Computed values

We ran r²SCAN+rVV10 on the reaction Cl* + MoO2Cl2 → MoO2Cl3* (bound by one of its O in the place of that Cl) on chlorinated monoclinic HfO2(-111), with 2.3 terminal Cl and 6.9 bridging Cl per nm² (1.31 nm² cell) (remark: includes the strain of a crowded layer) and found that its length of the new Mo-Cl bond in the product is 2.30 Å and its length of the new O-Hf bond in the product is 2.07 Å.
When the reaction Cl* + MoOCl4 → MoOCl5* (bound by one of its O in the place of that Cl) on Cl-terminated α-cristobalite SiO2(101) (4.9 Cl/nm²) (1.63 nm² of surface per supercell) is calculated with r²SCAN+rVV10, the length of the new Mo-Cl bond in the product is 2.33 Å and the length of the new O-Si bond in the product is 1.64 Å.